First-principles data

[r2SCAN+rVV10+SOC] Hf2Au2In [P42/mnm, tetragonal], (101) surface, 10.2 Å thick film: DOS within ~0.2 eV of EF = 0.544 states/eV per atom
[WC] Si2Te, V_Si (q = 0) center (next to 4 Si) in a sheet, 24-atom host supercell (remark: doubtful): E_vac − EF = 4.26 eV
[DFT (LDA)] MgZn2SSe2 [I-4m2], (100) surface, 7.9 Å film: calculated lowest direct bandgap = 2.085 eV
[DFT (r2SCAN)] NiAs-type TiSe, Cu_Ti center, 1 of 18 replaced: unit-cell parameter a = 3.495 angstrom, lattice parameter c = 6.581 angstrom, mean dopant-site bond length (CN = 6) = 2.581 angstrom, relative change in volume per atom = 1.441 %
[DFT-PBEsol] La2Cu4Ga3Sn [P-4m2], neutral Cu-on-Ga antisite (4-fold site), 30-atom cell: DOS within ~0.4 eV of EF = 0.564 states/eV per atom
[hybrid DFT (HSE06)] CoAuAgSn2 [P3m1], (11-20) surface, 6.5 Å film (remark: doubtful: the cells may differ in a second way, such as a distortion that only some of them made, so their differences needn't come from the stated change): E_vac − EF = 4.37 eV
[vdW-DF-C09] Ni6TiSi3Ge [Amm2, orthorhombic] (remark: doubtful: it includes the strain energy of another functional's geometry): formation energy per atom = -0.55 eV per atom
[HSE12s] Ba2Ag [P31m, trigonal], Cd_Ag center (site 1 of 2), 1 of 9 replaced: DOS within ~0.4 eV of EF = 1.068 states/eV per atom
[DFT (r2SCAN)] Hf3PtCu2Zn3 [P-62m, hexagonal], (10-10) surface, 5.9 Å thick film: DOS within ~0.2 eV of EF = 1.023 states/eV per atom
[TASK] SnAt2 [P63mc], sheet, 2 layers: E_vac − E_CBM = 3.05 eV
[GAM] Hf6PtSe2 [P31m], P substituting for Se, 1 in 12: DOS within ~0.4 eV of EF = 0.607 states/eV per atom
[TASK] LiLuRhSb [Imm2, orthorhombic]: calculated E_gap = 0.86 eV
[DFT-PBEsol] Mn3Pd7 [C2/m, monoclinic] (remark: not the ground state): average volume per atom = 14.3 A^3/atom
[DFT-PBEsol] ScNi8Au3 [R3m, rhombohedral], V_Au (q = 0) center (next to 1 Au, 12 Ni and 3 Sc), 36-atom host supercell: DOS within ~0.4 eV of EF = 1.193 states/eV per atom
[PET-MAD-S 1.6 (machine-learned potential)] MoIr2Rh4Ga [P4/mmm, tetragonal]: shear modulus (VRH average) = 127.5 GPa, VRH-averaged elastic modulus E = 327.1 GPa, stiffness matrix element C11 = 439.2 GPa, stiffness matrix element C12 = 122.5 GPa, stiffness matrix element C13 = 187.7 GPa, stiffness matrix element C33 = 389.7 GPa
[DFT (LDA)] ordered NiSe0.5S1.5, V_S (q = 0) center in a sheet, relative to the pure elements, supercell of 36 atoms (remark: doubtful: it includes the strain energy of another functional's geometry): E_f = 1.28 eV
[DFT-PBEsol] LaYMn4Si4 [P4/mmm, tetragonal]: DOS within ~0.4 eV of EF = 0.648 states/eV per atom, spin polarization around the Fermi energy = -13.33 %, largest local magnetic moment (spin contribution) = 1.756 μB
[DFT (r2SCAN)] Cs2AgVS4 [Fddd, orthorhombic], Ti_V center, 1 of 4 replaced (remark: doubtful: it includes the strain energy of another functional's geometry): ΔE_sub = -0.22 eV
[rev-vdW-DF2] Ta2ReS5Se [Cm, monoclinic], 2D form, thickness of 2 layers (remark: doubtful): E_vac − EF = 6.11 eV
[hybrid DFT (HSE06)] CsHSe [R3m, rhombohedral], (11-20) surface, 11.2 Å thick film (remark: doubtful: it includes the strain energy of another functional's geometry): surface energy γ = 0.16 J m-2
[DFT-PBEsol] CaScPt2Al [I-4m2], (100) surface, 6.2 Å film: E_vac − EF = 3.61 eV
[r2SCAN+SOC] Ta3NbV6Si6 [Amm2, orthorhombic], Pb_V center (14-fold site), Pb doping level: 16.7%: DOS within ~0.4 eV of EF = 0.645 states/eV per atom
[r2SCANh] Hg2Zn5Cd3S2Te8 [P1, triclinic]: calculated E_gap = 1.60 eV
[optB88-vdW] LiLaC2N4 [P21/m, monoclinic], Cd_Li center, 1 of 4 replaced (remark: doubtful: it includes the strain energy of another functional's geometry): ΔE_sub = 4.14 eV